Calculated properties

We ran r2SCAN+rVV10 on rutile-phase TiO2 containing 2 Y in place of Ti and 1 vacant O site per 8 formula units ((110) epilayer commensurately strained on MoO2, most stable atomic arrangement identified, sp. gr. P1) (remark: not checked against measurements; the rutile cell is partly reconstructed; functionals give different space groups; for one orientation of the dopants) and found that its VBM O fraction is 0.88, its VBM Y fraction is 0.08, its Ti-projected weight of the conduction band edge is 0.85 and its O-projected weight of the conduction band edge is 0.13.